## m-ZrO2 (space group P21/c) with substitutional Gd at 6.25% and Ti at 3.12% of cation sites plus charge-compensating vacancies at 1.56% of O sites, stress-free, Zr29Gd2TiO63 SQS supercell, one configuration
PBEsol results
remark: not checked against measurements
minimum pseudocubic lattice parameter: 5.158 angstrom
intermediate pseudocubic lattice constant: 5.217 angstrom
longest pseudocubic lattice parameter: 5.304 angstrom

## gaseous GaMe(NMe2)2⁻, doublet, anion of: bis(dimethylamido)(methyl)gallium
ωB97X-D3(BJ) results
remark: the ion is at best metastable
Hirshfeld charge q(Ga): 0.15 e
sum of Hirshfeld atomic charges over the CH3 ligand: -0.31 e
Hirshfeld fragment charge of each dimethylamide ligand: -0.42 e
Hirshfeld spin population on the Ga atom: 0.65
Hirshfeld spin population of the methyl group: 0.10
spin population per NMe2 group (Hirshfeld): 0.12